Computed values

SiO2 on Si0.75Ge0.25(001) with the in-plane lattice parameter of the Si0.75Ge0.25 fixed to that of Si, Si dangling bond (backed by two Si and one Ge, a centre of the Pb family) with added NH2 near the interface, at a depth of 0.9 Å in the Si0.75Ge0.25 from interface 1 / HSE06 (remark: one site in one model; shallow levels aren't counted; a lower structure may be missing) / equilibrium defect charge state across the full band gap of Si0.75Ge0.25: 0.00 e